optB88-vdW//rev-vdW-DF2 predicts that the reaction NH3* → NH2* + H* on Mo(110) precovered with 1.7 PhEt per nm² (1.75 nm² cell, PhEt: ethylbenzene) (remark: not checked against measurements; the search may have missed a lower arrangement of the layer) has a Δ_rE for separately adsorbed species of -0.95 eV.
r2SCAN meta-GGA gives interstitial sodium (Naᵢ) in CuAu-I Ga₀.₅Al₀.₅As (ordered alloy) (remark: this charge state isn't settled) a sodium Bader net charge at a total defect charge of -1 of 0.80 e.
r2SCAN+rVV10 predicts that Hf₀.₅Zr₀.₅O₂ + 12.5 at.% C (cation basis), orthorhombic Pbca, antipolar (relaxed lattice parameters and positions (zero stress), one Hf₁₄Zr₁₄C₄O₆₄ SQS, no configurational averaging) (remark: not checked against measurements) has a pseudocubic lattice parameter, shortest axis of 5.019 Å, an intermediate axis length of the pseudocubic unit cell of 5.099 Å and a longest pseudocubic lattice constant of 5.242 Å.
r2SCAN+rVV10 predicts that HCl adsorbed at the bare (110) facet of GaSb (undissociated, 0.63 molecules/nm²) has a Bader charge on the adsorbate (net, positive for electron loss) of -0.09 e and an adsorption-induced change in vacuum level, ΔE_vac of -0.01 eV.
transition-state theory on optB88-vdW//r2SCAN+rVV10 predicts that the reaction [C2H5O]* + Ru(dmbd)(CO)3 → [C2H5O]Ru(dmbd)(CO)2* + CO (Ru(dmbd)(CO)3 = tricarbonyl(2,3-dimethylbutadiene)ruthenium) at a full inhibitor layer of ethanol (bound by EtOH → C2H5O* + ½ H2; 5.7 per nm²), less one molecule per cell, on bare Ru(0001) (1.57 nm² cell, gas at 10 Pa) (remark: not checked against measurements; from a constrained structure, not a true saddle; the top may be a constrained point on the way into the layer; with estimated vibrations) has a base-10 logarithm of the per-site net rate in s⁻¹ at 150 °C, assuming no competing reactions of -11.3, a base-10 logarithm of the per-site net rate in s⁻¹ at 250 °C, assuming no competing reactions of -9.7 and a base-10 logarithm of the per-site net rate in s⁻¹ at 350 °C, assuming no competing reactions of -8.5.
r2SCAN+rVV10 gives a free-standing (101) slab of polar orthorhombic (Pca21) HfO₂ with 8 cation layers (P along [001], double-sided H₂O adsorption (3 per face) with 1 H⁺ removed at P+ and re-adsorbed at P−, all per 36 Å² cell) (remark: not checked against measurements) an ECN of cation layer 7 from the P+ surface of 6.9 and an ECN of cation layer 8 from the P+ surface of 6.2.
B2GP-PLYP-D3(BJ)//ωB97X-D3(BJ) predicts that the gas-phase ion-pair formation e⁻ + HfPh(OMe)3 → HfPh(OMe)2⁺ (rearranged) + OCH3⁻ + e⁻ (remark: not checked against measurements) has a 0 K thermochemical threshold energy of 9.51 eV.
r2SCAN meta-GGA predicts that a Ga atom (bonded to 4 O at 1.81 to 1.92 Å) in low-density non-crystalline InGaZnO₄ (mass density 4.75 g/cm³) (quenched sample no. 8, free of defects) (remark: such values missed their lab check; a learned potential made the glass) has a C_Q (e²qQ/h) of ⁷¹Ga of -16.9 MHz and an EFG asymmetry parameter η of 0.58.
DFT-LDA gives Mg-doped wurtzite ZnO with Mg on 25% of cation sites, filling adjacent (0001) planes one after another (Zn₃₆Mg₁₂O₄₈ supercell, zero stress) (remark: not checked against measurements) a κ_⊥ (static, perpendicular to c, fixed strain) of 8.19 and a clamped static relative permittivity along the c axis of 8.65.
rev-vdW-DF2 gives the band of the O-H stretch of hydrogen-bonded OH bonded to Hf and Si (one mode per cell) at the reacting site after the step O-H* + HfCl4 → O-HfCl3* + HCl on amorphous SiO₂ slab bearing 4.1 OH per square nanometer of surface (computational cell 1.5 nm² in area) (remark: not checked against measurements; one small patch, and a learned potential made the glass; the product may have lower forms) an IR intensity per cell with the field normal to the surface of 99 km/mol.
ωB97X-D3(BJ) gives gaseous Pt(CO)⁻ (doublet, anion of: carbonylplatinum) a harmonic vibrational frequency of mode 1 of 4 (ascending order) of 253 cm^-1, a harmonic vibrational frequency of mode 2 of 4 (ascending order) of 255 cm^-1, a harmonic vibrational frequency of mode 3 of 4 (ascending order) of 560 cm^-1 and a harmonic vibrational frequency of mode 4 of 4 (ascending order) of 2005 cm^-1.
PBE0-D3(BJ)/SMD//B3LYP-D4 predicts that HF-mediated hydrolytic Ge–Ge scission of GeH₂(GeH₃)-GeH₃, a cluster model for germanium, in water (reactants plus 3 explicit H2O, etchant conc. 1 M, direct non-adduct route) (remark: this method missed its lab check; ωB97M-V's barriers for Ge and SiGe are far above those from measured etch rates) has a largest free energy barrier at 25 °C measured from the reactants or any preceding minimum of 169.7 kJ mol⁻¹ and a log10 of the Eyring rate constant per bond (s⁻¹) at 25 °C and 1 M etchant of -16.9.